According to GGA-PBEsol, rhombohedral Zr2CN (space group R-3m, rhombohedral) has a density of 7.05 g/cm³, an energy above competing phases of 8 meV/atom and a states at Fermi level of 0.25 per eV per atom.
At the r²SCAN level, ScZrW2MoC5 (space group Pmn21) shows a density of 9.92 g/cm³ and a states at Fermi level of 0.38 per eV per atom.
At the r²SCAN level, monoclinic RbBa2PO3NF (space group P2_1/c, monoclinic) shows a density of 5.10 g/cm³, an energy above competing phases of 58 meV/atom and a cohesive energy of 5.10 eV/atom.
According to r²SCAN, Sr2Hf7C7O2 (space group I4/mmm) has a density of 10.55 g/cm³, an energy above competing phases of 123 meV/atom, a cohesive energy of 7.33 eV/atom and a states at Fermi level of 0.09 per eV per atom.